Computed values

According to PBEsol ΔSCF on r²SCAN+rVV10 geometries, a C atom (in C4H9O; bonded to 3 H and C; one of 3 alike) of reacted tBuOH (split into C4H9O (on Hf) and H (on O)) on clean monoclinic HfO2(-111) slab (coverage 0.76 × 10¹⁴ cm⁻²) (remark: its lab check passed, but had no case like this; other products may be lower) has a C 1s binding energy (referenced to the vacuum level of the adsorbate-free surface, calibrated to one measured line) of 289.97 eV.